## rhombohedral ordered Sc0.5In0.5N (#166)
HSE06 results
calculated minimum direct band gap: 3.640 eV

## rhombohedral B2PSb (#160), ε_biax = +3% in the (11-20) plane
PBEsol on HSE06 bands+SOC results
mean mobility of electrons over crystal directions at 300 K: 645.5 cm2/V·s
electron mobility μn (avg. in strained plane, T = 300 K): 711.0 cm2/V·s
out-of-plane component of the electron mobility μn under in-plane strain (300 K): 514.5 cm2/V·s

## monoclinic ordered Ta0.5Nb0.5As2 (#8), under uniaxial strain of -3% in the [001] direction
PBEsol results
lowest zone-center optical phonon frequency (negative if imaginary): 123.6 cm⁻¹

## orthorhombic Sc3Hf2AlRh6 (#71), ε_biax = -1.2% in the (010) plane
HSE06 results
volume per atom: 16.2 Å³ per atom